Calculated properties

DFT-r2SCAN gives Sr2LuRuO6 (P21/c) a B0 of 156 GPa.
DFT-r2SCAN predicts that Y3MnB7 (Cmcm) has a shortest B–B bond length of 1.72 angstrom, a distance between the nearest manganese and boron atoms of 2.27 angstrom and a distance between the nearest yttrium and boron atoms of 2.62 angstrom.